crystal, case, theory, remark, result
"capacitor stack at 0 V (film: wurtzite AlN (0001), both electrodes: B-terminated ZrB2 (0001))", "8 cation layers thick, AlB2-type ZrB2 strained to match the film, single domain with abrupt interfaces, layers numbered along the polarization direction", r2SCAN+rVV10, not checked against measurements, g(EF) for cation layer 7 0.00059 per eV per cation; g(EF) for cation layer 8 0.0049 per eV per cation
splitting of Si(CH3)(OH)2–OSi(OH)3 (a cluster mimicking low-k organosilica) at the Si–O bond by HF2⁻ under aqueous conditions, "3 additional explicit water molecules, 1 M etchant, associative pathway, not the lowest path found", LC-ωPBE-D3(BJ)/SMD//B3LYP-D4, this method missed its lab check, activation free energy at 25 °C (largest rise from the reactants or any earlier minimum) 64.7 kJ mol⁻¹
CH3CC on Ru(10-15), -, optB88-vdW//rev-vdW-DF2, the same calculation in rev-vdW-DF2 missed its lab check, ΔEf [CH4(g)/H2(g) reference] 1.79 eV
the gas-phase reaction BH2Ph → BH2 + Ph, -, a collision-limit estimate on ωB97M(2)//PBE0-D3(BJ), not checked against measurements, upper bound on log10(k∞/s⁻¹) at 200 °C -37.5; upper bound on log10(k∞/s⁻¹) at 300 °C -27.7; upper bound on log10(k∞/s⁻¹) at 400 °C -20.8